Simulation summary

When the reaction Zn-O-H* + TiCl4 → Zn-O-TiCl3* + HCl (next cycle's ligand exchange; following O-H* + ZnMe2 → O-ZnMe* + CH4 and then O-ZnMe* + H2O → O-Zn(OH)* + CH4; the grafted Zn is bonded to one O and one OH of the surface) on hydroxylated α-cristobalite SiO<sub>2</sub>(101) (single silanols, 4.9 OH/nm²) (1.63 nm² cell) is calculated with r2SCAN+rVV10, the top of the slab's occupied states referenced to vacuum before the step is -7.45 eV and the position of the initial slab's lowest empty electronic state relative to E<sub>vac</sub> is -1.85 eV. When the reaction O-H* + Ti(C5Me5)(OMe)3 → O-Ti(C5Me5)(OMe)2* + MeOH (first ligand exchange) on hydroxylated α-Al<sub>2</sub>O<sub>3</sub> (0001) with a bridging OH density of 15.3 nm⁻² (1.37 nm² cell) is calculated with r2SCAN+rVV10 (remark: other bonds change too), the ε<sub>HOMO</sub> of the product slab relative to the vacuum level after removal of any volatile product is -4.90 eV, the slab LUMO energy relative to vacuum after the reaction step (any gaseous product removed) is -1.63 eV and the outward dipole moment change Δμ per cell after the reaction step, relative to the surface before it, excluding any gas-phase product is 0.19 e Å. We ran r2SCAN+rVV10 on the etch step (*Ge)2(*SiH)Ge• + HF(g) → (*Ge)2(*SiH)GeF + H(g) (the dangling bond taking F from HF) on (100) surface of Si<sub>0.5</sub>Ge<sub>0.5</sub> in the 2×1 reconstruction with one H at each end of every dimer (1.22 nm² cell) (remark: its k-points omit Γ, so the gap may be too wide; one random arrangement of the alloy) and found that its highest occupied orbital energy of the initial slab on the absolute vacuum scale is -5.01 eV, its lowest unoccupied orbital energy of the initial slab on the absolute vacuum scale is -4.12 eV, its position of the slab's highest occupied electronic level after the step and loss of any gaseous product (vacuum level set to zero) is -5.38 eV and its lowest unoccupied energy level of the slab relative to vacuum after the reaction step and removal of any gaseous product is -3.73 eV. We ran r2SCAN+rVV10 on the etch step (*N)SiF3 + FNO(g) → *N(NO) + SiF4(g) (FNO breaking the last Si-N back bond; once the site has reacted with 2 HF) on β-phase Si<sub>3</sub>N<sub>4</sub> (0001) surface functionalized with NH<sub>2</sub> at 6.0 groups/nm² and NH at 6.0 groups/nm² (1.50 nm² cell) and found that its highest occupied orbital energy of the initial slab on the absolute vacuum scale is -4.72 eV, its lowest unoccupied orbital energy of the initial slab on the absolute vacuum scale is -0.74 eV, its position of the slab's highest occupied electronic level after the step and loss of any gaseous product (vacuum level set to zero) is -4.72 eV and its lowest unoccupied energy level of the slab relative to vacuum after the reaction step and removal of any gaseous product is -2.03 eV. We ran r2SCAN+rVV10 on the etch step (*Ge)2(*GeH)Ge• + SF4(g) → (*Ge)2(*GeH)GeF + SF3(g) (the dangling bond taking F from SF4) on Ge(100)-2×1 with the dangling bond of every dimer atom saturated by one H (1.28 nm² cell) (remark: its k-points omit Γ, so the gap may be too wide) and found that its highest occupied orbital energy of the initial slab on the absolute vacuum scale is -4.93 eV and its lowest unoccupied orbital energy of the initial slab on the absolute vacuum scale is -4.18 eV. We ran r2SCAN+rVV10 on the etch step (*Si)3SiBr + H2O(g) → (*Si)3Si(OH) + HBr(g) (H2O replacing Br) on Si(111):Br (1 Br per top Si) (1.15 nm² cell) (remark: its k-points omit Γ, so the gap may be too wide) and found that its highest occupied orbital energy of the initial slab on the absolute vacuum scale is -5.68 eV, its lowest unoccupied orbital energy of the initial slab on the absolute vacuum scale is -4.40 eV and its position of the slab's highest occupied electronic level after the step and loss of any gaseous product (vacuum level set to zero) is -5.65 eV.